When Al1 B4 N5 [Imm2] is calculated with DFT-PBEsol, the modulus of rigidity (Hill average) is 266.8 GPa, the Young's modulus (Voigt–Reuss–Hill average) is 630.6 GPa, the VRH Poisson's ratio is 0.182, the estimated Vickers hardness (empirical correlation) is 40.29 GPa and the longitudinal acoustic velocity (polycrystalline average) is 14.04 km/s.
We ran PET-OMat-S (machine-learned potential) on MoRu3Si2 [P4/mmm] and found that its E$_f$ is -0.4 eV per atom.